formula; symmetry; case; functional; remark; result
TaTiW6; P4/mmm; -; HSE06; doubtful; DOS within ~0.2 eV of E_F 0.521 states/eV per atom
A15 Cr3Pt; Pm-3n; -; MS-B86bl; -; DOS within ~0.2 eV of E_F 1.447 states/eV per atom
CsAgF5; C2/m; on the lattice of FrAgF5; PET-MAD-S 1.6 (machine-learned potential); -; lowest zone-center optical phonon frequency (negative if imaginary) 26.43 cm-1
Pt3Ni2Ag; P4/mmm; -; PET-OMat-S (machine-learned potential); -; formation energy -0.05 eV per atom